isolated neutral Li–Ni atom pair, lowest-lying state found, measured from the free-atom dissociation limit
functional: scalar-relativistic Hartree-Fock
remark: not checked against measurements
E_int at R = 1.3 Å: 6.543 eV
E_int at R = 1.4 Å: 5.039 eV
E_int at R = 1.5 Å: 3.970 eV
E_int at R = 1.6 Å: 3.188 eV
E_int at R = 1.8 Å: 2.179 eV

underdense amorphous InGaZnO₄ of density 5.53 g/cm³, Zn atom (bonded to 4 O at 1.94 to 2.00 Å), quenched structure 1, no defects
functional: LAK on r2SCAN geometries
remark: such values missed their lab check; a learned potential made the glass
zinc-67 quadrupolar coupling C_Q: 14.9 MHz

the reaction CH2CHCCH2* → CH2CCHCH* + H* on Ru(10-15)
functional: rev-vdW-DF2
remark: this method missed its lab check
activation energy from the adsorbed reactant: 0.31 eV

the reaction CH3NH2* → CH2NH2* + H* on Ir(111)
functional: harmonic transition-state theory on r2SCAN+rVV10//rev-vdW-DF2
remark: the same calculation in rev-vdW-DF2 missed its lab check on barriers
log10 of the forward rate constant in s⁻¹ at 200 °C: 4.9
log10 of the forward rate constant in s⁻¹ at 300 °C: 6.2
log10 of the forward rate constant in s⁻¹ at 400 °C: 7.1
log10 kb (s⁻¹ per site, unit coverages) at 300 °C: 3.6
log10 of the reaction probability per gas-surface collision at 300 °C: 0.0

Lu₃Ni₂Ge₃ (Cmcm, #63), crystal structure from r²SCAN, cell edges a, b, c in order of increasing length
functional: LAK + Boltzmann transport with a constant mean free path
remark: the same calculation in r2SCAN missed its lab check; so anisotropic that a polycrystal's value can lie far from the mean
nH(295 K) from the magnitude of the mean Hall coefficient: 1.19 ×10²² cm⁻³
μ_Hall/ℓ (T = 295 K, MFP ℓ in nm): 1.78 cm²/Vs

reaction dmap* → CH3N(CH2)CH2CH(CH3)O* + H* on Ni-terminated δ-Ni2Si(100) (axes b < a < c), dmap: 1-dimethylamino-2-propoxide
functional: r2SCAN+rVV10//rev-vdW-DF2
remark: the same calculation in rev-vdW-DF2 missed its lab check
activation energy from the adsorbed reactant: 1.00 eV

gaseous TiF(NH3), name: amminefluorotitanium
functional: binary-encounter-Bethe (BEB) theory on Hartree-Fock orbitals with an ωB97M-V threshold
remark: not checked against measurements; Hartree-Fock's electronic state may differ from DFT's; a ground state's spin is unsure
total electron-impact ionization cross section at 50 eV: 7.70 Å²
total electron-impact ionization cross section at 70 eV: 8.14 Å²
total electron-impact ionization cross section at 100 eV: 8.05 Å²
total electron-impact ionization cross section at 200 eV: 6.69 Å²
total electron-impact ionization cross section at 500 eV: 4.13 Å²
total electron-impact ionization cross section at 1000 eV: 2.56 Å²

the reaction H2O* + Cl* → HCl* + OH* on Al/Co-terminated CoAl(110)
functional: harmonic transition-state theory on RPBE//rev-vdW-DF2
log₁₀(k1/s⁻¹), forward step, per site with θ = 1 for each adsorbed reactant, T = 200 °C: 1.5
log₁₀(k1/s⁻¹), forward step, per site with θ = 1 for each adsorbed reactant, T = 300 °C: 3.5
log₁₀(k1/s⁻¹), forward step, per site with θ = 1 for each adsorbed reactant, T = 400 °C: 4.8
log10 kb (s⁻¹ per site, unit coverages) at 300 °C: 9.6

amorphous SiO₂ with 4.1 OH/nm², reaction O-H* + HfCl4 → O-HfCl3* + HCl at a full inhibitor layer of methanesulfonic acid (bound by MeSO3H + OH* → CH3SO3* + H2O; 3.4 per nm²), A = 1.45 nm², P = 10 Pa
functional: transition-state theory on optB88-vdW//r2SCAN+rVV10
remark: not checked against measurements; one patch of a glass that a learned potential made; the slab has a lower form; with estimated vibrations
log₁₀ of the net reaction rate per surface site (s⁻¹) at 150 °C, side reactions ignored: -5.3
log₁₀ of the net reaction rate per surface site (s⁻¹) at 250 °C, side reactions ignored: -4.2
log₁₀ of the net reaction rate per surface site (s⁻¹) at 350 °C, side reactions ignored: -3.7

HF-promoted aqueous Si–Cl hydrolysis in SiH₂(SiH₃)–Cl (a model cluster for Si after halogen etching), 3 additional explicit water molecules, 1 M etchant, associative mechanism
functional: r2SCAN-D4/SMD//B3LYP-D4
remark: this method missed its lab check; the change with temperature is unreliable; rough, as its top isn't a saddle
log10 k (Eyring, per bond, k in s⁻¹, 80 °C, 1 M etchant): 6.4

CH₂OH adsorbed on Mo(110) with an F precoverage of 7.1 nm⁻², surface cell area 1.12 nm²
functional: rev-vdW-DF2
remark: the layer rearranges into a higher form than its reference, and a lower one may exist
minimum bond length from adsorbed-species carbon to surface molybdenum: 2.27 angstrom
minimum bond length from adsorbed-species oxygen to surface molybdenum: 2.22 angstrom
d_max(C-H) within the adsorbate: 1.11 angstrom
d(C–O) in the adsorbate: 1.49 angstrom
d(O–H) in the adsorbate: 0.98 angstrom

dissociative attachment process e + NbFCl₄ → F + NbCl₄⁻ in the gas phase
functional: r2SCAN-D4//ωB97X-D3(BJ)
remark: not checked against measurements
0 K thermochemical limit for the reaction: 2.34 eV

Ru_Si in CoSi₂(111) (Si-terminated, top-plane site), ruthenium relaxes away from the ideal site
functional: BEEF-vdW on rescaled rev-vdW-DF2 geometries
remark: the same calculation in rev-vdW-DF2 missed its lab check on pure metals; the thin clean slab is slightly more stable with its upper planes slid
formation energy of substitutional Ru on the Si site (referenced to the elemental solids): 0.01 eV
segregation energy relative to the equivalent site 6.1 Å below the surface (negative if this site is favored): -0.36 eV

reaction Ti(CH3CH(CH3)O)N* → Ti(CH3CH(CH3)O)* + N* on N/Ti-terminated TiN(100)
functional: rev-vdW-DF2
remark: this method puts whole depositions too far uphill
ΔE_rxn (species adsorbed separately): 2.90 eV

gaseous BuPO3H2, name: butylphosphonic acid
functional: ωB97M-V//ωB97X-D3(BJ)
O 2p character of the vertically ionized orbital: 71 %
C 2p character of the vertically ionized orbital: 20 %
r.m.s. radius of the orbital that loses an electron on vertical ionisation: 1.8 angstrom

interstitial O near the interface of amorphous Al2O3 on amorphous InGaZn4O7, 5.4 Å into the amorphous Al2O3 from interface 2, bonded to 1 O at charge +2, bonded to 4 Al at charge -2
functional: HISS
remark: one site in one model; the defect moves or rebonds away from this site; the same calculation in HSE06 missed its lab check
effective correlation energy U_eff at charge state +1: -0.20 eV